## AlB2-type tantalum diboride (space group P6/mmm, no. 191)
r2SCAN results
mass density: 12.30 g/cm3
energy relative to competing phases: 65 meV/atom
atomization energy per atom: 7.46 eV per atom
electronic density of states at the Fermi level N(E$_F$): 0.31 per eV per atom
experimental value: density 12.54 g/cm³, cohesive energy 502.9 kcal/mol, or 7.269 eV per atom (derived from the formation enthalpy)